{"compound": "scheelite-type rubidium pertechnetate", "space_group": "I41/a", "method": "DFT-HSE06", "calculated band-gap energy [eV]": 4.93}
{"compound": "NaRhSi2O6", "space_group": "C2/c", "method": "DFT-HSE06", "calculated band-gap energy [eV]": 3.85}
{"compound": "AgMg2AlS4", "space_group": "Pnma", "method": "HSEsol", "calculated band-gap energy [eV]": 3.71}
{"compound": "BiAuS2", "space_group": "R-3m", "method": "DFT-r2SCAN", "calculated band-gap energy [eV]": 0.00}
{"compound": "Cd(OH)2·H2O", "space_group": "Pmn21", "method": "DFT-HSE06", "calculated band-gap energy [eV]": 4.17}
{"compound": "CsLuO2", "space_group": "P63/mmc", "method": "DFT-HSE06", "calculated band-gap energy [eV]": 4.02}
{"compound": "Li3Al2(PO4)3", "space_group": "P1", "method": "DD-r2SCANH", "calculated band-gap energy [eV]": 9.90}
{"compound": "K2PtBr4", "space_group": "P4/mmm", "method": "DFT-HSE06", "calculated band-gap energy [eV]": 2.81}